Calculated properties

1. Mg3CdSe4 (P-4m2): SG4 lowest optical phonon frequency at Γ (imaginary shown as negative) 43.62 cm⁻¹
2. NiAsSe (Pmn21): PBEsol lowest optical phonon frequency at Γ (imaginary shown as negative) 107.8 cm⁻¹
3. V2Pt3Zn (P4/mmm), -0.75% [001] uniaxial strain: HSE06 lowest optical phonon frequency at Γ (imaginary shown as negative) 69.82 cm⁻¹
4. Ga8P7As (R3m): r2SCAN lowest optical phonon frequency at Γ (imaginary shown as negative) 40.25 cm⁻¹, lattice thermal conductivity (κxx + κyy + κzz)/3 at 300 K 49.84 W/mK, κL (⊥ c, 300 K) 56.51 W/mK, κph ∥ c at 300 K 36.49 W/mK, directionally averaged lattice thermal conductivity at 300 K without isotope scattering 52.66 W/mK
5. Y2RuPdZn (Imm2): r2SCAN lowest optical phonon frequency at Γ (imaginary shown as negative) 109.7 cm⁻¹
6. Sr3In2O5Se (P4/mmm): PBEsol lowest optical phonon frequency at Γ (imaginary shown as negative) -96.89 cm⁻¹
7. CaZn2As2 (P-3m1), -2% biaxial strain in the (0001) plane: PBEsol lowest optical phonon frequency at Γ (imaginary shown as negative) 68.71 cm⁻¹, lattice thermal conductivity (κxx + κyy + κzz)/3 at 300 K 5.008 W/mK, κL (⊥ c, 300 K) 5.747 W/mK, κph ∥ c at 300 K 3.530 W/mK, directionally averaged lattice thermal conductivity at 300 K without isotope scattering 5.061 W/mK
8. Zn2SeTe (P3m1), under 1 GPa pressure: Stillinger-Weber (force field) lowest optical phonon frequency at Γ (imaginary shown as negative) 30.51 cm⁻¹
9. TiZnNi6 (Cmmm), on the lattice of ZrTiNi6: r2SCAN lowest optical phonon frequency at Γ (imaginary shown as negative) 97.76 cm⁻¹
10. MoNi2 (Cmcm): PBEsol lowest optical phonon frequency at Γ (imaginary shown as negative) 153.9 cm⁻¹, dimensionless electron–phonon coupling λel-ph 0.206, electron mean free path at 300 K 9.384 nm
11. Pt5Al (P4/mmm): PET-OMAD-S (machine-learned potential) lowest optical phonon frequency at Γ (imaginary shown as negative) 51.18 cm⁻¹
12. PtAu5 (C2/m), at 12 GPa: PBEsol lowest optical phonon frequency at Γ (imaginary shown as negative) 72.09 cm⁻¹
13. Mg2Hg3OTe4 (R3m): MACE-MPA-0 (machine-learned potential) lowest optical phonon frequency at Γ (imaginary shown as negative) -114.2 cm⁻¹
14. Bi2SnTe (I-42d): PBEsol lowest optical phonon frequency at Γ (imaginary shown as negative) -38.81 cm⁻¹
15. B2NP (I-42d): PBEsol lowest optical phonon frequency at Γ (imaginary shown as negative) 391.4 cm⁻¹, mean high-frequency relative permittivity 7.835, directionally averaged long-wavelength refractive index 2.799, double refraction (ne − no) -0.007
16. La2Sc2Sn2N (I4/mmm): HSE06 lowest optical phonon frequency at Γ (imaginary shown as negative) 78.79 cm⁻¹